Computed values

* amorphous InGaZnO4 of low density (5.24 g/cm³), O atom (bonded to 1 In and 2 Ga; 3.15 Å from the defect) at an O vacancy holding one H (charge -1; as H on metal; the missing O was bonded to 2 Ga and 2 Zn; nearest metals Ga at 1.8 Å, Zn at 2.5 Å, Ga at 2.9 Å, In at 3.3 Å and Zn at 3.5 Å): r²SCAN (remark: not checked against measurements; a learned potential made the glass; it may ionize in a larger cell; metals trap two of the electrons, and in HSE06 such forms are almost never as stable as charge +1; includes a lasting rearrangement of the glass; without the cell's charged background, about 0.2 eV higher per unit of positive charge; with the core hole its sign may differ) initial-state O 1s binding energy relative to the average for oxygen in the defect-free film 0.18 eV, initial-state ΔBE(O 1s) vs. the same atom without the defect -0.29 eV
* non-crystalline Al2O3 with 7.2 surface OH groups per square nanometer, reaction [C4H7O2]* + Mo(CO)6 → [C4H7O2]Mo(CO)5* + CO at a full inhibitor layer of butanoic acid (bound by nPrCOOH + OH* → C4H7O2* + H2O; 4.5 per nm²), 10 Pa gas pressure, 1.11 nm² cell: transition-state theory on ωB97M-V//r2SCAN+rVV10 (remark: not checked against measurements; one patch of a glass that a learned potential made; the slab has a lower form; with estimated vibrations) Arrhenius activation energy at 250 °C, relative to the adsorbed state 1.59 eV, log10 of the first-order rate constant for reaction of the adsorbed species, in s⁻¹, at 250 °C -3.0, log10(k_rev/s⁻¹) at 250 °C 9.6, log10 of the reaction probability per impingement at T = 250 °C -15.4
* P42/nmc ZrO2 containing 12.5 cation% Gd, 6.25 cation% Ti and compensating vacancies on 3.12% of O sites, zero external stress, random alloy modelled by one Zr26Gd4Ti2O62 SQS: GGA-PBEsol (remark: not checked against measurements; the tetragonal cell is distorted, and is tetragonal only on average; the cell is held, and may deform if free) mean optical dielectric constant 5.48
* clean (-111) face of HfO2 in the monoclinic phase, surface Hf atom (bonded to 6 O, and to P of the adsorbate; 1.1 Å below the adsorbate-free surface's top heavy atom) beside intact adsorbed PH3, adsorbate coverage of 0.76 per nm²: HSE06 ΔSCF on r2SCAN+rVV10 geometries (remark: its lab check passed, but had no case like this; less sure for a transition metal in a compound) Hf 4f7/2 CLS relative to the substrate component 0.22 eV
* W_6 on single-layer MoSe2, lowest-energy structure found, unreacted with the surface: GGA-PBEsol (remark: the same calculation in r2SCAN+rVV10 missed its lab check) formation energy per atom relative to the bulk metal 3.25 eV, Eb/n relative to isolated gas-phase atoms (positive = bound) 5.90 eV
* dissociation of an isolated MoFCl molecule into MoF and Cl⁻ upon capture of a free electron: ωB97M-V//ωB97X-D3(BJ) (remark: not checked against measurements) thermodynamic threshold (T = 0 K) 0.51 eV
* cluster of 4 Al atoms on the clean β-Mo2N(001) surface, lowest-energy structure found, unreacted with the surface: r2SCAN+rVV10 (remark: this method missed its lab check; the slab's magnetism may be an artefact) Eb/n relative to isolated adatoms (positive = attractive) 0.22 eV, adatom detachment energy (one atom, final state an isolated adatom) 0.25 eV, formation energy per atom relative to the bulk metal -0.55 eV, Eb/n relative to isolated gas-phase atoms (positive = bound) 4.29 eV, dissociation energy into adsorbed 2-atom and 2-atom clusters 0.60 eV
* amorphous oxide with a metal composition of In:Ga:Zn = 3:1:1, O atom (bonded to 1 In and 2 Ga; 3.74 Å from the defect) at interstitial H (charge -1; as H on metal; nearest metals In at 1.8 Å, Ga at 1.9 Å, In at 2.8 Å, In at 3.0 Å and In at 3.2 Å): HSE06 on r2SCAN geometries (remark: such values missed their lab check; a learned potential made the glass; usually not the lowest form at this charge) ¹⁷O C_Q 5.30 MHz
* α-cristobalite SiO2 cut along the (101) plane and hydroxylated to 4.9 Q³ Si–OH groups per nm², etch step (*O)3HfF + H2O(g) → (*O)2HfF(OH)···*OH (H2O adding across the Hf-O back bond; Hf in place of the reacting Si atom), periodic slab with a lateral area of 1.63 nm²: r2SCAN+rVV10 change in outward dipole moment per cell from the initial surface to the adsorbed products 0.07 e Å
* gaseous NHMe, name: methylaminyl radical: ωB97M-V//ωB97X-D3(BJ) (remark: not checked against measurements; spin-contaminated) IP_vert 10.42 eV
* reaction Cu(hfac)2* → Cu(CF3C(O)CC(CF3)O)(hfac)* + H* on Al-terminated θ-CuAl2(001) precovered with 3.8 CH3 per nm², 1.83 nm² cell, hfac: hexafluoroacetylacetonate: harmonic transition-state theory on optB88-vdW//rev-vdW-DF2 (remark: the same calculation in rev-vdW-DF2 missed its lab check on clean surfaces' barriers; the surface itself rearranges; the search may have missed a lower arrangement of the layer; may be too fast, as any rise to the separated fragments isn't counted) log10 of the reactive uptake coefficient at 300 °C, excluding site blocking by the layer 0.0
* h-BN-like Al0.75Sc0.25N with 16.7% Y substitution on the cation sublattice, layers constrained to be planar, film constrained in plane to the (0001) net of the wurtzite phase, equibiaxial strain +3%, alloy modeled by one Al28Sc12Y8N48 SQS: r²SCAN (remark: not checked against measurements) a-axis lattice parameter 3.455 Å, unit-cell edge c 4.524 Å
* a Si dangling bond (backed by three Si) near the interface of HfO2/SiO2 on Si(001) (model 2), 0.8 Å into the Si from interface 1, the upper (001) face of Si against SiO2: HSE (remark: one site in one model; this method failed its lab check) +1/0 trap level above the silicon valence band edge 0.05 eV, 0/-1 trap level above the silicon valence band edge 0.81 eV
* clean silicon (100) surface with p(2×2) ordering of buckled dimers, methylsilane adsorbed, 10 Pa gas pressure, 1.18 nm² cell: transition-state theory on rev-vdW-DF2//r2SCAN+rVV10 (remark: this method missed its lab check on desorption) log10 θeq of the intact molecule at 250 °C, neglecting reactions -6.7
* gaseous C6H6, name: benzene: PBE0-D3(BJ)//ωB97X-D3(BJ) IP_vert 9.27 eV, adiabatic IP 9.06 eV
* amorphous WO3 surface bearing 4.1 OH groups per square nanometer, a model of the native oxide on W metal, reaction Ru(cymene)(chd) → Ru(cymene)* + chd (Ru(cymene)(chd) = (1,3-cyclohexadiene)(p-cymene)ruthenium), 10 Pa gas pressure, 1.46 nm² cell: transition-state theory on HSE06-D3(BJ)//r2SCAN+rVV10 (remark: r2SCAN+rVV10 missed its lab check on sticking probabilities; a lower path may exist; an electron probably moves on adsorption; an upper limit; from a constrained structure, not a true saddle; its electronic state is in doubt; one patch of a glass that a learned potential made; the adsorbed molecule is an ion; with estimated vibrations) log10 of the net rate per site in s⁻¹ at 150 °C, ignoring competing reactions -12.2, log10 of the net rate per site in s⁻¹ at 250 °C, ignoring competing reactions -10.1, log10 of the net rate per site in s⁻¹ at 350 °C, ignoring competing reactions -8.7, log10 of the net rate per site in s⁻¹ at 450 °C, ignoring competing reactions -7.6